Within DFT (r2SCAN), a free-standing 1.07 nm thick (001) film of TiSi2 (Fddd) (with a the shortest axis and c the longest, 5 atomic layers, with 5.1 H atoms/nm² adsorbed in an ordered layer on the top face) is found to have an adsorbate height h_H measured from the film's topmost atom of 1.15 Å, a smallest H adatom–Si nearest-neighbour separation of 1.66 Å and a smallest H adatom–Ti nearest-neighbour separation of 1.98 Å.

A freestanding 1.07 nm (100) film of Cu (Fm3̄m) (6 atomic layers thick, top surface covered by an ordered hydrogen overlayer at 7.8 atoms nm⁻²) was studied in DFT (r2SCAN), where its adsorbate height h_H measured from the film's topmost atom equals 0.56 Å and its smallest H adatom–Cu nearest-neighbour separation equals 1.87 Å.

A free-standing 0.74 nm thick (111) film of NiAl (Pm-3m) (9 atomic layers, both faces Al-terminated, with 7.1 H atoms/nm² adsorbed in an ordered layer on the top face) was studied in DFT (r2SCAN), where its adsorbate height h_H measured from the film's topmost atom equals 0.81 Å, its smallest H adatom–Ni nearest-neighbour separation equals 1.56 Å and its smallest H adatom–Al nearest-neighbour separation equals 1.87 Å.

Within DFT (r2SCAN), a free-standing 1.17 nm thick (010) film of NiSi (Pnma) (7 atomic layers, with 3.5 H atoms/nm² adsorbed in an ordered layer on the top face) is found to have an adsorbate height h_H measured from the film's topmost atom of 1.34 Å and a smallest H adatom–Si nearest-neighbour separation of 1.50 Å.